hydrolysis of the Si–O bond in the SiO<sub>2</sub> cluster model Si(OH)<sub>3</sub>-OSiH<sub>3</sub> by H2O in aqueous solution, 1 further explicit water, in pure water, associative path by ωB97M-V/SMD//B3LYP-D4 (remark: this method missed its lab check) -> gas-phase electronic energy term in the Gibbs free energy barrier ΔG‡ at 25 °C 58.2 kJ/mol, continuum solvation contribution to ΔG‡ at 25 °C -3.6 kJ/mol, contribution of the zero-point energy change to the free energy of activation at 25 °C 11.1 kJ/mol, thermal enthalpy term in the activation free energy at 25 °C -8.9 kJ/mol, ΔG‡ − ΔH‡ at 25 °C (entropic term, −TΔS‡) 55.8 kJ/mol
substitutional W on the Ni site in amorphous Ni<sub>50</sub>Ta<sub>50</sub>, average over sites by PBEsol on r²SCAN geometries (remark: not checked against measurements; a learned potential made the glass; only 2 sites gave a value) -> substitutional defect formation energy (bulk W and bulk Ni reservoirs) 1.25 eV
interstitial H near the interface of Si3N4 on the polar faces of Al0.25Ga0.75N, 3.6 Å into the Al0.25Ga0.75N from interface 1, the metal face, (0001), of Al0.25Ga0.75N against Si3N4, bonded to 1 N at charge +1, bonded to 1 Al + 2 Ga at charge -1 by hybrid DFT (HSE06) (remark: one site in one model; the H stays a proton, with its electrons on the stack's own atoms) -> total spin moment in charge state 0 1 μ_B, minimum bond length at the H atom (H–N bond), charge state 0 1.042 angstrom, IAO-based partial atomic charge on H at total charge 0 0.21 e, Hirshfeld spin on the main spin-bearing atom, Ga, q = 0 0.31 μ_B
polar o-ZrO<sub>2</sub> with 6.25% of the cations replaced by Er and 1.56% of the O sites left vacant as compensation, zero pressure, single Zr<sub>30</sub>Er<sub>2</sub>O<sub>63</sub> SQS realization, uniform (no nucleation or domain walls) switching via Pbcm with through-plane O displacement past the cations by DFT-LDA (remark: not checked against measurements) -> ferroelectric switching barrier 134.5 meV per formula unit, energy of the polarization-reversed state with respect to the starting state, for a fixed dopant arrangement 2.0 meV per formula unit, P<sub>s</sub> = ΔP/2 along the c axis 66.6 μC/cm²
melt-quenched amorphous InGaZnO<sub>4</sub> (quench rate 270 K/ps), Zn atom (bonded to 4 O; 3.51 Å from the defect) at interstitial H (charge -1; as H on metal; nearest metals Ga at 1.6 Å, Zn at 2.3 Å, Zn at 2.5 Å, In at 3.1 Å and Ga at 3.1 Å) by DFT (r2SCAN) (remark: such values missed their lab check; a learned potential made the glass; usually not the lowest form at this charge) -> C_Q (e²qQ/h) of ⁶⁷Zn 19.1 MHz, quadrupole asymmetry parameter η 0.38
isolated Ir adatom at the B-type step (triangular microfacet) on Ru(0001) by r²SCAN+rVV10 (remark: this method missed its lab check on barriers; the slab's magnetism may be an artefact) -> diffusion barrier for hopping along the lower step edge 0.818 eV
gaseous CH3CH2CHNCH(CH3)CH2CH3 by ωB97M-V//ωB97X-D3(BJ) (remark: not checked against measurements) -> adiabatic ionization energy 8.34 eV
non-crystalline HfO<sub>2</sub> layer over a non-crystalline SiO<sub>2</sub> underlayer, O atom (bonded to 1 Si at 1.64 Å and 2 Hf at 2.15 to 2.28 Å; 2.3 Å from the defect's centre; 1.2 Å into the amorphous HfO2 from the interface) at an O vacancy (charge +1; spin moment 1 μB; 2.7 Å into the amorphous HfO2 from the interface) in a stack by r²SCAN ΔSCF on HSE06 geometries (remark: atoms' shifts narrowly missed their lab check; one small model of the interface; the mean of any spin-split line; includes a wider rearrangement of the stack) -> E<sub>B</sub>(O 1s, with defect) − E<sub>B</sub>(O 1s, same atom without defect) 0.76 eV
SiMe3Cl adsorbed on fluorinated anatase TiO2(101), with 5.2 terminal F and 5.2 bridging F per nm², undissociated, 0.86 molecules/nm² by rev-vdW-DF2//r²SCAN+rVV10 (remark: not checked against measurements) -> adsorption energy E<sub>ads</sub> (negative = exothermic) -0.31 eV
an interstitial O2 molecule in amorphous Ga-Zn oxide (Ga:Zn = 5:1), at a site beside a void where it rests at charge 0 as a triplet O2 molecule, with O bonded to no metal, and O bonded to no metal, Fermi level at the conduction band minimum, against O2 gas by hybrid DFT (HSE06) (remark: a learned potential made the glass; not checked against measurements, and a related check on crystals missed; without dispersion; one site in one model) -> energy required to form the defect in charge state 0 1.06 eV, energy required to form the defect in charge state -1 0.10 eV, energy required to form the defect in charge state -2 -0.82 eV
gaseous ZrMeCl3, name: trichloro(methyl)zirconium by ωB97M-V without VV10//ωB97X-D3(BJ) -> magnitude of the dipole moment 1.24 D
2H-MoS2 (P63/mmc) with P on 1% of the S sites (3.7×10²⁰ cm⁻³), bulk layered crystal, periodic array of neutral dopants, at the undoped r2SCAN+rVV10 lattice, no spin-orbit coupling by r²SCAN on r²SCAN+rVV10 geometries (remark: the same calculation in HSE06 missed its lab check) -> optical effective mass of the undoped host at the same hole concentration in the rigid-band approximation 0.785 mₑ, unscreened Drude plasma frequency of the pure host with equivalent rigid-band hole doping 0.805 eV
SiCl<sub>3</sub>F(ads) → SiCl<sub>2</sub>F(ads) + Cl(ads) on Si-terminated tetragonal WSi<sub>2</sub>(112) by RPBE//rev-vdW-DF2 (remark: not checked against measurements) -> ΔE<sub>rxn</sub> (species adsorbed separately) -1.37 eV
amorphous In-Ga-Zn-O (In:Ga:Zn = 2:1:1), O atom (bonded to 2 In, 1 Ga and 1 Zn; 3.46 Å from the defect) at an O vacancy (charge +2; the missing O was bonded to 1 In and 2 Ga; nearest metals In at 2.1 Å, Ga at 2.6 Å, Ga at 2.7 Å, Zn at 3.2 Å and In at 3.3 Å) by DFT (r2SCAN) (remark: not checked against measurements; a learned potential made the glass; without the cell's charged background, about 0.2 eV higher per unit of positive charge; with the core hole its sign may differ) -> O 1s binding energy shift without final-state effects, relative to the O average in the defect-free film 0.12 eV, ΔE<sub>B</sub>(O 1s, initial state) with respect to the same site in the defect-free cell 0.22 eV
an O vacancy near the interface of SiO2 on 4H-SiC(1-100), 3.2 Å into the amorphous SiO2 from interface 2, at a site bonded to 2 Si by TASK (remark: one site in one model; one charge is only metastable; not converged with the cell's size; the same calculation in HSE06 missed its lab check) -> position of the +2/0 charge transition level relative to the valence-band maximum of 4H-SiC -0.43 eV
Pt(111), with a quarter layer of O in fcc hollows (2×2), band of the symmetric Pt-O stretch of O bonded to three Pt (4 modes per cell), 1.1 nm² surface cell by DFT (PBEsol) (remark: such values missed their lab check in r2SCAN+rVV10) -> intensity-weighted average harmonic wavenumber 493 cm⁻¹
amorphous In-Ga-Zn-O (In:Ga:Zn = 2:2:1), O atom (bonded to 2 In and 1 Ga; 3.16 Å from the defect) at interstitial H (charge -1; as a hydroxyl; nearest metals Ga at 2.5 Å, In at 2.7 Å, Ga at 3.2 Å, In at 3.2 Å and Ga at 3.5 Å) by DFT (r2SCAN) (remark: such values missed their lab check; a learned potential made the glass; it may ionize in a larger cell; metals trap two of the electrons, and in HSE06 such forms are almost never as stable as charge +1; includes a lasting rearrangement of the glass) -> NQCC C_Q for ¹⁷O 4.97 MHz, quadrupole asymmetry parameter η 0.86
gas-phase reaction RhCp(CO)(PMe3) → RhCp(CO) + PMe3 by PBE0-D3(BJ) (remark: not checked against measurements; a ground state's spin is unsure) -> bond strength as the dissociation enthalpy at T = 298 K 255.7 kJ/mol, ΔrS(298 K, 1 bar) 176 J/(mol K)
gas-phase reaction InMe(OH)2 → In(OH)2 + Me by PBE0-D3(BJ) -> length of the In-C bond to the dissociating ligand before dissociation 2.122 angstrom, Wiberg-Mayer bond order to the leaving group (total) 0.90, relaxed force constant (1/compliance constant) of the scissile bond 210 N/m, QTAIM charge of the leaving ligand in the reactant -0.29 e, electronic dissociation energy to unrelaxed fragments 311 kJ/mol
In-Zn-O in the amorphous phase (In:Zn at. ratio 1:5), H atom (of a hydroxyl; nearest O at 0.966 and 2.38 Å; its O has Zn at 1.99 Å (which has 4 O), Zn at 2.04 Å (4 O), Zn at 2.10 Å (5 O)) at interstitial H (charge +1; as a hydroxyl; nearest metals Zn at 2.3 Å, Zn at 2.4 Å, Zn at 2.4 Å, Zn at 2.5 Å and Zn at 2.9 Å) by DFT (r2SCAN) (remark: such values missed their lab check, which had only other elements; a learned potential made the glass; includes a lasting rearrangement of the glass) -> ²H QCC (C_Q) 0.301 MHz, quadrupole asymmetry parameter η 0.01
(001)-oriented ferroelectric BaTiO<sub>3</sub> film (P4mm) sandwiched between short-circuited cobalt-terminated CoAl(001) electrodes, film: 17 cation layers, termination: BaO, electrodes: CoAl (CsCl prototype) strained to the film, model: abrupt single-domain by RPBE on r²SCAN+rVV10 geometries (remark: the same calculation in HSE06 missed its lab check; sensitive to spin; carriers spilled into the film in r2SCAN+rVV10, so barriers and fields reflect a pinned band edge, not the interface) -> conduction-band offset from the electrode Fermi level (P away from the interface) 0.46 eV, conduction-band offset from the electrode Fermi level (P toward the interface) -0.20 eV, E<sub>F</sub> − E<sub>V</sub> at the interface that the polarisation points away from 1.43 eV, hole Schottky barrier height with polarization pointing toward the interface 2.09 eV
wurtzite gallium(III) nitride (space group P6<sub>3</sub>mc), Fe–H defect pair (Fe<sub>Ga</sub>–H<sub>i</sub>), charge 0, spin 2, about Cs symmetry, nucleus: Fe with 1 H at 1.87 Å and 3 N at 1.93 to 1.94 Å, part of the defect and with the most spin by PBEsol on HSE06 geometries -> atomic spin population (Voronoi partitioning) 3.334 electrons
molybdenum (Mo) (space group Im-3m), B interstitial (B<sub>i</sub>), in the lowest-lying minimum on its diffusion path by RPBE (remark: the same calculation in PBEsol missed its lab check) -> V<sub>rel</sub> 10.1 Å^3
near-interface oxygen vacancy in a-Al<sub>2</sub>O<sub>3</sub>/a-InGaZnO<sub>4</sub>, 6.4 Å into the amorphous InGaZnO4 from interface 1, total charge 0, reaction: the O vacancy + H2 → 2 H on its cations by r²SCAN+rVV10 (remark: one path at one site in one model; an end point may not be fully relaxed; not checked against measurements) -> energy of the initial state with respect to the neutral site plus free H<sub>2</sub> 0.32 eV
hexagonal wurtzite AlN(0001) slab between the O-terminated (101) surfaces of two IrO<sub>2</sub> electrodes shorted together, single-domain slab with 8 cation planes, rutile-structured IrO<sub>2</sub> strained to match it by TASK on r²SCAN+rVV10 geometries (remark: the same calculation in r2SCAN+rVV10 missed its lab check; an electrode reconstructed; an interface reacted; includes any change in the interface's bonding) -> electron barrier change ΔΦ<sub>n</sub> upon polarization switching (away from the electrode minus toward it) 0.42 eV
diffusion of subsurface O toward the Cu(111) surface, 2.0 oxygen atoms per square nanometer, reaching the best surface site from the best buried site no deeper than 2.15 Å by RPBE + harmonic transition-state theory on rescaled rev-vdW-DF2 geometries and vibrations -> decadic logarithm of the 200 °C rate coefficient in s⁻¹ 12.9, decadic logarithm of the 300 °C rate coefficient in s⁻¹ 12.9, decadic logarithm of the 400 °C rate coefficient in s⁻¹ 12.8
fourth transition state in the aqueous cleavage of the Si-N bond of Si(NH2)2(OH)-N(SiH3)2 (a cluster model of silicon nitride) by HF with H3O⁺, 3 further explicit waters, etchant at 1 mol/L, its parts already together, associative path; at this point: H transfer by B3LYP-D4/C-PCM -> Si–N distance to the leaving group 1.809 angstrom, magnitude of the imaginary vibrational frequency 377 cm⁻¹
gas-phase ligand exchange Ir(EtCp)(cod) + Al(CH3)3 → Ir(CH3)(cod) + Al(EtCp)(CH3)2, cod: 1,5-cyclooctadiene by transition-state theory with Eckart tunneling on ωB97M-V//ωB97X-D3(BJ) (remark: not checked against measurements) -> log₁₀ of the rate coefficient in cm³ molecule⁻¹ s⁻¹ at 100 °C in the high-pressure limit -34.3, log₁₀ of the rate coefficient in cm³ molecule⁻¹ s⁻¹ at 200 °C in the high-pressure limit -28.7, log₁₀ of the rate coefficient in cm³ molecule⁻¹ s⁻¹ at 300 °C in the high-pressure limit -25.7, log₁₀ of the rate coefficient in cm³ molecule⁻¹ s⁻¹ at 400 °C in the high-pressure limit -24.1
free pair of neutral molybdenum and palladium atoms, zero of energy at infinitely separated atoms, lowest electronic state obtained by scalar-relativistic MP2 (remark: not checked against measurements) -> V(r = 1.6 Å) 8.679 eV
*AlI<sub>3</sub> → *AlI<sub>2</sub> + *I on the Al/Ir-terminated IrAl(110) facet by rev-vdW-DF2 (remark: it probably has a faster way to split) -> aluminum-iodine distance in the activated complex (bond being broken) 3.28 angstrom, imaginary frequency of the transition state (magnitude, rigid slab) 23 cm⁻¹, net Bader charge of the adsorbate at the transition state 0.41 e, E<sub>ZPE</sub>(TS) − E<sub>ZPE</sub>(IS) 0.00 eV
the aqueous cleavage of the Si-O bond of Si(OSiH3)2(CH3)-OSiH3 (a cluster model of a low-k organosilicate) by water (helped by H2SO4), 3 further explicit waters, etchant at 1 mol/L, its parts already together, associative path by ωB97M-V/C-PCM//B3LYP-D4 (remark: this method missed its lab check) -> relative Gibbs energy of the pre-reactive complex (25 °C, separated reactants as zero) 22.5 kJ/mol, ΔG(INT) vs. separated reactants (adduct, 25 °C) 83.1 kJ/mol, ΔG<sub>TS2</sub> (Si-O breaking + H transfer, T = 25 °C, relative to the free reactants) 80.4 kJ/mol, ΔG<sub>PC</sub> relative to isolated reactants (T = 25 °C) 36.9 kJ/mol
gaseous Ru(allyl)I(CO)⁺, doublet, cation of: (allyl)(carbonyl)iodoruthenium by ωB97X-D3(BJ) -> net Hirshfeld spin population at the I site 0.27, Hirshfeld spin density on the CO ligand 0.00